First-principles data

Crystal; Symmetry; Case; Theory; Result
Co4Pd; Immm, No. 71; -; PBEsol; magnetic moment 1.41 μB per atom
rutile cobalt fluoride; -; -; r2SCAN; magnetic moment 1.00 μB per atom
HfCrCu6; P4/mmm; 1 + 1 superlattice; LDA; magnetic moment 0.55 μB per atom
NiZnGa; P42/mmc, No. 131; -; PBEsol+DMFT; calculated band-gap energy 0.00 eV
Sc2BiSb; P3m1, No. 156; 4 + 4 superlattice; r2SCAN; formation enthalpy -1.00 eV per atom
CdHgSe2; R-3m, No. 166; -; PBEsol; calculated band-gap energy 0.00 eV
Ag4PtAu; P-3m1, No. 164; 4 + 4 superlattice; r2SCAN; volume per atom 16.8 A^3/atom
VZnGa2; I-4m2, No. 119; -; r2SCAN; formation enthalpy -0.14 eV per atom